Simulation summary

Formula & Symmetry & Theory & Remark & Formation energy [eV per atom] \\
\hline
Li$_{2}$Tl$_{2}$STe$_{3}$ & No. 5 & r2SCAN+D3(BJ)-ATM & - & -0.60 \\
β-RuP4 & P-1 & PBEsol & - & -0.53 \\
BeCu$_{2}$SiTe$_{4}$ & No. 121 & r²SCAN & - & -0.18 \\
intermetallic Sc$_{3}$Co$_{2}$Ga & No. 123 & LDA & doubtful: it includes the strain energy of another functional's geometry & -0.44 \\